Simulation summary

Calculations on interstitial H near the interface between nitrided SiO2 and the (11-20) face of 4H-SiC (z = 4.9 Å into a-SiO2 (z = 0 at interface 2), nearest bonded atoms 1 O at q = +1 and 1 Si at q = -1) with HSE06 (remark: one site in one model; its depth differs with its charge; this method missed its lab check) yield an effective correlation energy U (charge 0) of -1.06 eV.
Calculations on interstitial O near the interface of amorphous SiO2 on amorphous InGaZnO4 (model 2) (on the a-SiO2 side, 1.9 Å from interface 2, bonds: 1 O at charge +1, 1 In and 1 Si at charge -2) with HISS (remark: one site in one model; includes a wider rearrangement of the stack; the defect moves or rebonds away from this site; not converged with the cell's size; the same calculation in HSE06 missed its lab check) yield an effective correlation energy U (charge 0) of 0.23 eV and an effective correlation energy U (charge -1) of -0.63 eV.